First-principles data

Crystal & Case & Functional & Remark & Result \\
\hline
interstitial Cl in amorphous In-Zn-O with an In/Zn atomic ratio of 2/1 & at a site where it rests at charge -1 as a chloride ion, with Cl bonded to Zn at 2.40 Å, In at 2.62 Å, In at 2.68 Å, Fermi level at the conduction band minimum, against ½Cl2 & HSE06 (relaxed in HSE06) & a learned potential made the glass; not checked against measurements; one site in one model; includes a lasting rearrangement of the glass & formation energy of the defect in the -1 charge state -0.39 eV \\
cyclo[C(CH$_3$)N(CH$_3$)SiN(CH$_3$)] adsorbed on Ni/Si-terminated NiSi(010) (axes b < a < c) & - & rev-vdW-DF2 & this method missed its lab check & formation energy w.r.t. CH$_4$(g) + NH$_3$(g) + SiH$_4$(g) + H$_2$(g) 2.57 eV \\
c-CCH$_2$CH$_2$CHCHCH$_2$CHCH/Rh(100) & - & r²SCAN+rVV10//rev-vdW-DF2 & the same calculation in rev-vdW-DF2 missed its lab check & energy of formation from CH$_4$(g) and H$_2$(g) 6.48 eV \\
interstitial H near the interface of ZrO$_2$/SiO$_2$ on Si(001) & 1.3 Å into the amorphous SiO2 from interface 1, the upper (001) face of Si against SiO2, bonded to 1 O at charge +1, bonded to 1 Si at charge -1, Fermi level at the VBM of Si, against H2 molecules & HISS & one site in one model; its rebonding leaves an atom further out short of a bond; not checked against measurements & formation energy, charge state 0 1.20 eV \\